| formula | space group | method | bulk modulus [GPa] |
|---|---|---|---|
| In4Y2ScAlN8 | P3m1 | PET-OMat-S (machine-learned potential) | 121 |
| AgCuIn4 | I422 | PBE | 55 |
| GeC3Si6 | Cm | SevenNet-0 (machine-learned potential) | 109 |
| Li2TaNbO6 | R3 | PBEsol | 121 |
| AsP | R3m | PBE+D3(BJ) | 61 |
| ZrTiFe2H2 | Amm2 | MACE-MPA-0 (machine-learned potential) | 151 |
| Bi2Sb2SeTe5 | Pm | PET-OMat-S+D3(BJ) (machine-learned potential) | 37 |
| Y3NbO7 | Cmcm | SevenNet-0 (machine-learned potential) | 133 |
| WMoP3As | Cm | PET-OMAD-S (machine-learned potential) | 174 |
| Mg5HgSSe5 | Cm | MACE-MPA-0 (machine-learned potential) | 45 |
| Li2NbBiO6 | R3 | PBE | 63 |
| Cd2Bi2O4BrCl | Pm | MACE-MPA-0+D3(BJ) (machine-learned potential) | 50 |
| GaAl4P4As | Cm | MACE-MPA-0 (machine-learned potential) | 92 |
| In2Al2PSb3 | Pmm2 | PBEsol | 53 |
| MnGaSn | P4/nmm | MACE-MPA-0 (machine-learned potential) | 57 |
| ordered Al0.5In1.5O3 | R3 | PBE | 163 |